First-principles data

| crystal | space group | case | method | remark | result |
|---|---|---|---|---|---|
| YPtPdIn | P-3m1 | neutral platinum vacancy, supercell size: 32 atoms | rev-vdW-DF2 | - | electronic DOS in a window of about ±0.4 eV centered on the Fermi energy 0.538 states/eV per atom |
| TiMo5IrAg | Pmm2 | cadmium on the silver site, site fraction 1/4 | r2SCAN+SOC | - | electronic DOS in a window of about ±0.4 eV centered on the Fermi energy 0.927 states/eV per atom |
| VIr3 | Pm-3m | molybdenum on the vanadium site, site fraction 1/8 | HSE12 | - | electronic DOS in a window of about ±0.4 eV centered on the Fermi energy 0.323 states/eV per atom |
| CaMg6Cu6 | C2/m | - | r2SCAN | - | electronic DOS in a window of about ±0.4 eV centered on the Fermi energy 0.391 states/eV per atom |
| BaPt2P2 | I4/mmm | - | HSE06 | - | electronic DOS in a window of about ±0.4 eV centered on the Fermi energy 0.330 states/eV per atom |
| MgScCu2 | Fm-3m | - | HSE12s | - | electronic DOS in a window of about ±0.4 eV centered on the Fermi energy 0.555 states/eV per atom |
| Co3Ni4Al7 | Pm | neutral aluminum vacancy (site 1 of 7), supercell size: 28 atoms | HSE12s | - | electronic DOS in a window of about ±0.4 eV centered on the Fermi energy 0.312 states/eV per atom |
| Mn2NiPd | P4/mmm | - | r2SCAN+rVV10 | doubtful: it relaxed to a cell whose proportions differ from the given one's by over 8% | electronic DOS in a window of about ±0.4 eV centered on the Fermi energy 0.387 states/eV per atom; spin polarisation near the Fermi level -26.13 %; largest atomic spin magnetic moment 3.997 μ_B |
| Nb2Cr3Fe | R-3m | scandium on the niobium site, site fraction 1/8 | PBEsol | - | electronic DOS in a window of about ±0.4 eV centered on the Fermi energy 1.280 states/eV per atom; spin polarisation near the Fermi level 4.58 %; total spin magnetic moment of the cell 3.094 μ_B; largest atomic spin magnetic moment 0.894 μ_B |
| CaNi3Al2 | P6/mmm | barium on the calcium site, site fraction 1/6 | HISS | - | electronic DOS in a window of about ±0.4 eV centered on the Fermi energy 0.272 states/eV per atom |
| Sc3Ni4Ge4 | Immm | - | OFR2 | - | electronic DOS in a window of about ±0.4 eV centered on the Fermi energy 0.541 states/eV per atom |
| NiAlCu3 | Cm | - | LDA | - | electronic DOS in a window of about ±0.4 eV centered on the Fermi energy 0.463 states/eV per atom |
| PtCu3 | Pm-3m | Er substituting for Pt, 1 in 8 | HSE06 | - | electronic DOS in a window of about ±0.4 eV centered on the Fermi energy 0.247 states/eV per atom; spin polarisation near the Fermi level -0.18 %; total spin magnetic moment of the cell 3.288 μ_B; largest atomic spin magnetic moment 3.022 μ_B |
| Y2RuNi | P4/mmm | - | N12 | - | electronic DOS in a window of about ±0.4 eV centered on the Fermi energy 0.478 states/eV per atom |
| Nb3S4 | P63/m | La substituting for Nb, 8.33% La | HSE12s | - | electronic DOS in a window of about ±0.4 eV centered on the Fermi energy 0.215 states/eV per atom |
| Fe2Co5Ni5 | C2/m | - | PBEsol | - | electronic DOS in a window of about ±0.4 eV centered on the Fermi energy 1.054 states/eV per atom; spin polarisation near the Fermi level -56.37 %; largest atomic spin magnetic moment 2.665 μ_B |